DFT results

| Compound | Space group | Case | Functional | Remark | Result |
|---|---|---|---|---|---|
| N at a (11-21)[1-100] STGB in hcp Ru | - | interstitial solute, N/A = 2.39 nm⁻² | r2SCAN + Landauer transport | this method missed its lab check on pure metals' clean boundaries; may not be converged | solute-induced increase in specific grain boundary resistance 0.109 fΩ m²; specific resistance 0.505 fΩ m²; mean reflection coefficient for electrons 44.2 %; Landauer conductance per unit cross-sectional area 0.8751 ×10¹⁵ S/m² |
| gas-phase reaction Sn(OiPr)4 + H2O → Sn(OH)(OiPr)3 + iPrOH | - | - | r2SCAN-D4//PBE0-D3(BJ) | not checked against measurements | ΔH(298 K) of reaction 6.2 kJ mol⁻¹ |
| AlH(N(CH3)2)2 adsorbed on Al-terminated Al3Ti(110) | - | - | optB88-vdW//rev-vdW-DF2 | the same calculation in rev-vdW-DF2 missed its lab check on binding energies | harmonic Gibbs free energy of adsorption at 10 Pa and 200 °C -1.23 eV; harmonic Gibbs free energy of adsorption at 10 Pa and 300 °C -0.91 eV; harmonic Gibbs free energy of adsorption at 10 Pa and 400 °C -0.60 eV |
| bare TiN(100) surface | - | ordered monolayer of the phosphonic acid C10H6F17O3P (R-PO(OH)2 → RPO3H* + ½ H2, R = 1H,1H,2H,2H-perfluorodecyl) | rev-vdW-DF2 | not checked against measurements; a small difference, which magnifies errors | grafting energy per additional molecule between grafting densities of 2.80 and 3.20 nm⁻² (negative = favourable) -5.9 eV; grafting energy per additional molecule between grafting densities of 3.20 and 3.74 nm⁻² (negative = favourable) -3.0 eV |
| the gas-phase dissociative ionization e⁻ + Ga(NEt2)3 → Ga(NEt2)2 + NEt2⁺ (rearranged) + 2 e⁻ | - | - | r2SCAN-D4//ωB97X-D3(BJ) | not checked against measurements | thermochemical onset at 0 K 8.07 eV |
| cleavage of the Si-N bond in Si(OH)3-NH2 (a Si3N4 model cluster) by aqueous F⁻ | - | microsolvated by 2 extra waters, 1 mol/L etchant, associative route | DLPNO-CCSD(T)/CBS//B3LYP-D4 plus ωB97M-V/SMD solvation | this method missed its lab check | TS4 Gibbs energy ΔG referenced to the separate reactants at 25 °C (Si–N bond rupture) 8.7 kJ mol⁻¹; relative Gibbs energy of the post-reaction complex (25 °C, separated reactants as zero) -22.6 kJ mol⁻¹ |
| AlN (wurtzite), In content 25% of all cation sites, adjacent basal planes filled in turn by In | - | stress-free conditions, Al36In12N48 computational cell, concerted polarization reversal of the whole cell via the layered hexagonal geometry | r2SCAN+rVV10 | this method missed its lab check; real films switch at far lower fields | intrinsic coercive field from the maximum slope of the switching path, forward 40.3 MV/cm; intrinsic E_c from the steepest slope of the path (backward) 40.4 MV/cm |
| TaCl2 adsorbed on Al-terminated Al3Ta(110) | - | - | RPBE//rev-vdW-DF2 | the same calculation in rev-vdW-DF2 missed its lab check | formation energy (reference species: Ta(s), HCl(g), H2(g)) -1.79 eV |
| (2×1) Si(100) with H on every dimer atom, one each | - | etch step (*Si)2(*SiH)SiF + HF(g) + NH3(g) → (*Si)2SiF2 + *SiH2 + NH3(g) (HF breaking the Si-Si dimer bond, with NH3 as the proton's relay), surface area of 1.18 nm² per cell | RPBE//r2SCAN+rVV10 | r2SCAN+rVV10 missed its lab check on barriers; a higher saddle may lie on the way; the saddle covers only a later part of the step | E(TS) − E(adsorbed state) 0.83 eV; transition state energy with respect to the separated reactants 0.41 eV |
| the reaction CNH2* → NH2* + C* on Mo(321) | - | - | rev-vdW-DF2 | not checked against measurements | ΔE of reaction with adsorbates at infinite separation -1.08 eV |
| elementary step MoO(OH)Br2* → MoOBr2* + OH* over the Si termination of hexagonal MoSi2(10-11) | - | - | harmonic transition-state theory on rev-vdW-DF2 | this method missed its lab check on barriers | log10 of the forward rate coefficient in s⁻¹ at 200 °C 9.5; log10 of the forward rate coefficient in s⁻¹ at 300 °C 10.1; log10 of the forward rate coefficient in s⁻¹ at 400 °C 10.5; log10 of the reverse rate coefficient in s⁻¹ per surface site at 300 °C, for unit coverages of the reacting species 2.3 |
| Cu | Fm-3m | cleavage through a sheet of Cr on Cu sites in the (111) plane, 4.52 Cr per nm² or 1 per 4 primitive cells of the plane, neutral cell, cut between atomic planes 2.06 Å apart | r2SCAN | this method missed its lab check | change in relaxed ideal work of fracture per Cr atom (energy at the new surface minus that in the bulk, negative if embrittling) -0.08 eV; change in relaxed work of separation ΔW_sep/W_sep,0 relative to the pure crystal -1.8 % |
| gas-phase dissociative electron attachment e⁻ + Se(tBu)Cl → Se(tBu)⁻ + Cl | - | - | B2GP-PLYP-D3(BJ)//ωB97X-D3(BJ) | not checked against measurements | thermochemical onset at 0 K 0.83 eV |
| reaction H2O* + I* → HI* + OH* on the Al/Co-terminated CoAl(110) surface | - | - | optB88-vdW//rev-vdW-DF2 | the same calculation in rev-vdW-DF2 missed its lab check | E_a relative to separately adsorbed reactants 1.33 eV |
| gaseous CuFCl | - | name: chlorofluorocopper | binary-encounter-Bethe (BEB) theory on Hartree-Fock orbitals with an ωB97M-V threshold | not checked against measurements; Hartree-Fock's electronic state may differ from DFT's | peak electron-impact total ionization cross section (TICS) 6.74 Å²; peak position of the electron-impact ionization cross section 88 eV |
| intermetallic Re2Al | I4/mmm | V_Re-V_Al divacancy | PBEsol | not checked against measurements | E_bind for Al vacancy and Re vacancy (isolated defects minus complex) 0.08 eV |
| adsorbed layer of Si atoms on Ni(111) | - | in-plane cell area 0.85 nm² | rev-vdW-DF2 | not checked against measurements | adlayer formation energy per adsorbate at 1.2/nm², with gaseous SiH4 and H2 as reference states -0.85 eV; adlayer formation energy per adsorbate at 11.8/nm², with gaseous SiH4 and H2 as reference states -1.01 eV; adlayer formation energy per adsorbate at 13.0/nm², with gaseous SiH4 and H2 as reference states -0.97 eV; adlayer formation energy per adsorbate at 14.2/nm², with gaseous SiH4 and H2 as reference states -0.93 eV; adlayer formation energy per adsorbate at 18.9/nm², with gaseous SiH4 and H2 as reference states -0.55 eV |
| unsupported (101) nanosheet comprising 6 cationic layers of t-ZrO2 (P42/nmc) | - | indexed on a 3.6 × 3.6 × 5.2 Å cell, 1×2 cell, bare, doped with 2 Y for Zr and 1 O vacancy per 91 Å² cell, dopants in the outermost cation layer | r2SCAN+rVV10 | not checked against measurements; the k-mesh can miss a band edge | ionisation potential of the dopant-side surface 6.90 eV; ionization potential on the side away from the dopants 7.30 eV; EA (surface nearest the dopants) 2.45 eV; E_EA at the face opposite the dopant side 2.84 eV; calculated electronic band gap (counting any surface states) 4.46 eV |
| gas-phase reaction Al(N(CH3)2)F2 → AlHF2 + CH3NCH2 | - | - | r2SCAN+rVV10//PBE0-D3(BJ) | the same calculation in ωB97M-V missed its lab check on main-group barriers; the saddle lies below the separated products | activation enthalpy ΔH‡ at 298 K, one step 143.5 kJ mol⁻¹ |
| gaseous InMe2(NHtBu) | - | name: (tert-butylamido)dimethylindium | B2GP-PLYP-D3(BJ)//ωB97X-D3(BJ) | not checked against measurements | vertical IE 7.85 eV; first adiabatic ionization energy 7.22 eV; adiabatic electron affinity (AEA) 0.25 eV; VDE of the anion 0.98 eV |
| wurtzite Al0.67Sc0.33N with substitutional Zn (4.17% of cations) and substitutional O (4.17% of anions) | - | fully relaxed, single Al30Sc16Zn2N46O2 SQS | r2SCAN+rVV10 | not checked against measurements | a-axis length 3.275 Å; lattice constant c 4.960 Å |
| c-[CCCCHCHCH]* → CCHCHCHCC* on Rh(211) | - | - | rev-vdW-DF2 | not checked against measurements | ΔE of reaction with adsorbates at infinite separation -0.63 eV |
| atomic O adsorbed on Ir(111) precovered with 5.8 CH per nm² | - | 1.03 nm² cell | rev-vdW-DF2 | - | total net Bader charge summed over the adsorbate atoms -0.76 e; change in surface work function after adsorption 0.08 eV; largest harmonic frequency of the adsorbed species 502 1/cm |
| first intermediate in the aqueous cleavage of the Si-N bond of SiCl(OH)2-NHSiH3 (a cluster model of nitride with leftover Cl) by acid hydrolysis with H3O⁺ | - | 3 further explicit waters, etchant at 1 mol/L, associative path; at this point: adduct | ωB97M-V/SMD//B3LYP-D4 | - | Si-N Wiberg bond order (bond to the leaving group) 0.46; intrinsic atomic orbital (IAO) charge on the Si center 1.70 e; IAO-derived partial atomic charge on the N being displaced -0.93 e |
| gas-phase dissociative electron attachment e⁻ + BMe3(AsH3) → BMe2(AsH3)⁻ (rearranged) + CH3 | - | - | ωB97M-V//ωB97X-D3(BJ) | not checked against measurements | thermochemical onset at 0 K 0.58 eV |
| Ba-substituted perovskite SrTiO3 (1 Ba on Sr sites per 4 formula units) | - | film with 0% biaxial strain in the (001) plane, Pm symmetry, pseudocubic frame with a ≤ b | r2SCAN+rVV10 | not checked against measurements; for one orientation of the dopants | unit-cell dimension a 3.924 Å; lattice constant b 3.924 Å; lattice parameter c 3.922 Å; V_cell/Z 60.40 Å3; mean bridging-anion bond angle between neighbouring octahedra 175.4 deg; maximum angular distortion of the unit cell from 90° 0.1 deg |
| Ag | Fm-3m | free-standing 2.04 nm diameter [110] nanowire, 55 atoms per repeat, 300 K, current along the wire | RPBE on rescaled r2SCAN geometries | not checked against measurements; the k-mesh may miscount a channel | ballistic conductance G_b with E_F shifted by -0.2 eV 37.0 G₀; ballistic conductance G_b with E_F shifted by -0.1 eV 38.1 G₀; ballistic conductance G_b with E_F shifted by +0.1 eV 36.9 G₀; ballistic conductance G_b with E_F shifted by +0.2 eV 36.6 G₀ |
| magnesium-doped Hf0.5Zr0.5O2 in the polar Pca2_1 phase, Mg on 3.12% of cation sites with compensating V_O on 1.56% of O sites | - | (111)-oriented film at -2% epitaxial strain, biaxial, one Zr16Hf15MgO63 special quasirandom structure, uniform switching through the Pbcm phase, oxygen ions passing through the cation planes | r2SCAN+rVV10 | - | mean anion–cation relative displacement 0.676 Å; effective charge per anion over the polarization reversal path -2.00 e |
| gas-phase dissociative ionization e⁻ + SnF4(thf) → SnF4⁺ + THF + 2 e⁻ | - | thf: tetrahydrofuran | PBE0-D3(BJ)//ωB97X-D3(BJ) | not checked against measurements | thermochemical onset at 0 K 14.82 eV |
| amorphous 10:1:1 indium-gallium-zinc oxide | - | In atom (bonded to 6 O at 2.10 to 2.27 Å), quenched structure 4, no defects | r2SCAN | such values missed their lab check, which had only other elements; a learned potential made the glass | quadrupole coupling constant C_Q of ¹¹⁵In 140 MHz; η_Q 0.68 |
| C | Fd-3m | As_C–V_C complex, charge-state-specific ground-state geometry | HSE06 | - | P_min (q = -1, E_F at VBM), lowest principal value of the elastic dipole tensor P_ij (P > 0 for expansion) -20.1 eV; intermediate principal component of the defect elastic dipole in charge state -1, Fermi energy at the valence-band maximum, positive for a defect that expands the host 31.8 eV; elastic dipole tensor, max. principal value (q = -1, E_F at VBM, > 0 for expansion) 31.8 eV |
| gaseous Si(OH)2(OMe)⁻ | - | singlet, anion of: dihydroxo(methoxo)silicon | ωB97X-D3(BJ) | - | zero-point energy 1.894 eV |